[r2SCAN+rVV10] an SnS-type monolayer of GeSe, at -2% biaxial strain, relaxed from a polar start (remark: not checked against measurements; the polarization's branch is taken from another method): in-plane dipole moment per unit area (2D polarization) = 505 pC/m, mean effective charge of a metal cation over its polar off-centre shift = 5.1 e